Calculated properties

With PBEsol, we obtain for SnCd2Ag2Au4 [C2/m, no. 12] a density of states within about 0.4 eV of the Fermi level of 0.297 states/eV per atom.
With PET-OMAD-S+D3(BJ) (machine-learned potential), we obtain for an atomically thin sheet of ordered Hf0.6Zr0.4SSe [Cm, no. 8] (2-layer-thick film) a cleavage energy of 0.7 J/m2.